DFT results

At the MACE-MPA-0 (machine-learned potential) level, Zr2OsCo3 (R-3m) shows an elastic stiffness coefficient c44 of 62.73 GPa, a Poisson's ratio (Voigt–Reuss–Hill average) of 0.355, an isotropic aggregate VP of 5.102 km s⁻¹, a transverse sound velocity vt of the polycrystalline aggregate of 2.418 km s⁻¹ and an elastic-constant Debye temperature TD of 331.0 K.
According to WC, a sheet of In2GaSe3 (+0.5% uniaxial strain along a shortest lattice vector) has a hole conductivity effective mass (directional harmonic mean) of 2.924 m_e.